First-principles data

A sheet of Bi2Sb2SeSTe4 was studied in r2SCAN+SOC (remark: doubtful: it includes the strain energy of another functional's geometry), where its energy of mixing from BiSbSeTe2 and BiSbSTe2 as such sheets equals 2.008 meV/atom.